Computed values

Within r²SCAN molecular dynamics, one impact of a neutral 25 eV Ar atom on Si(100)-(2×1), with one Cl on each dimer atom (incident along the normal, on a line that passes 1.91 Å from Si 1.2 Å below the top and 0.14 Å from Si 2.5 Å below the top, slab at 0 K) (remark: one trajectory, not a mean) is found to have a projectile–Cl d_min over the whole run of 2.63 Å, a projectile–Si d_min over the whole run of 1.61 Å, an energy of the most energetic Si recoil in the target of 11.79 eV and an energy of the most energetic Cl recoil in the target of 0.15 eV.